{"compound": "intermetallic ZrTa", "space_group": "P-3m1", "method": "DFT (LDA)", "average DOS within approximately ±0.2 eV of the Fermi level [states/eV per atom]": 1.635, "Fermi velocity averaged over the Fermi surface [10⁵ m/s]": 2.759}